Formula  Space group  Case  Method  Remark  Result
clean TiN(100) surface  -  reaction [C5H7O2]* + RuO4 → [C5H7O2]O2RuO2* at a full inhibitor layer of acetylacetone (enol) (bound by Hacac → C5H7O2* + ½ H2; 3.4 per nm²), lateral cell area: 1.78 nm²  r²SCAN+rVV10  not checked against measurements; its electronic state is in doubt; the adsorbed precursor is ionized, so this holds only at about one per cell  reaction barrier from the adsorbed state 1.04 eV
deprotonation of [In(NO3)(H2O)5]²⁺ in water to give [In(NO3)(OH)(H2O)4]⁺ and H⁺  -  ligand, in any protonation state: nitrate  PBE0-D3(BJ)/SMD//B3LYP-D4 with 12 explicit outer waters  the same calculation in ωB97M-V/SMD missed its lab check; the method's mean absolute error on like measurements is 2.2 log units  acid dissociation constant (pKa) at 25 °C 0.3
CH3C(CH)C(CH2)CH3* + O* → CH3C(C)C(CH2)CH3* + OH* on Ru(0001)  -  -  rev-vdW-DF2  not checked against measurements  reaction energy relative to isolated adsorbed species, without coadsorbate interactions 0.40 eV
GaN  P63mc  Ga vacancy at the threading edge (a-type) dislocation, Burgers vector 1/3⟨11-20⟩, line along [0001], glide plane (1-100), core structure: 5/7 ring, one defect per 10.4 Å of line  HSE06 on r²SCAN geometries  not checked against measurements  most stable charge state at the dislocation core with the Fermi level 51% of the way up the gap 1 e; equilibrium charge state q in the bulk for EF = E_VBM + 51% of Eg -1 e; charge transition level ε(+1/0) at the dislocation core, relative to the bulk VBM 1.78 eV; charge transition level ε(0/-1) at the dislocation core, relative to the bulk VBM 2.33 eV; charge transition level ε(+1/0) in the bulk, relative to the VBM 0.71 eV; charge transition level ε(0/-1) in the bulk, relative to the VBM 1.47 eV